When PtNi3SiGe3 (space group Pm) is calculated with DFT (PBEsol), the average DOS within approximately ±0.2 eV of the Fermi level is 0.314 states/eV per atom.
We ran DFT (PBE) on eta-AuSn4 (space group Ccce) and found that its average DOS within approximately ±0.2 eV of the Fermi level is 0.440 states/eV per atom.